At the HSE06 hybrid DFT level, W_Hf–Va_O in ordered Hf0.5Zr0.5O2 in Pc (ordered alloy, lowest-energy configuration for each charge state) (remark: the supercell may bias an open shell's anisotropy; it may have changed its form; not checked against measurements) shows a Fermi level above E_V at which the stable charge state changes between +4 and +3, with +2% biaxial strain in the (001) plane of 3.085 eV.